First-principles data

Within DFT-r2SCAN, In3N2As (I-4m2) is found to have a calculated band gap of 0.00 eV. HgCd2STe2 (Imm2, orthorhombic) was studied in HISS, where its calculated band gap equals 1.20 eV.